Simulation summary

DFT-r2SCAN run on Ca2Mg5P3N2 [I4/mmm] finished: average Bader volume of Ca = 13.6 Å³, average Bader volume of Mg = 5.5 Å³, average Bader volume of P = 36.3 Å³, average Bader volume of N = 18.5 Å³
DFT-r2SCAN run on Sc3Zn2Al3 [Cmcm, No. 63] finished: average Bader volume of Sc = 12.8 Å³, average Bader volume of Zn = 25.5 Å³, average Bader volume of Al = 20.0 Å³
DFT-r2SCAN run on MgRh2Ga5 [Immm, No. 71] finished: average Bader volume of Mg = 6.6 Å³, average Bader volume of Rh = 21.5 Å³, average Bader volume of Ga = 15.5 Å³
r2SCAN+rVV10 run on LaZn3Sb3 [P63/mmc] finished: average Bader volume of La = 23.7 Å³, average Bader volume of Zn = 18.5 Å³, average Bader volume of Sb = 36.5 Å³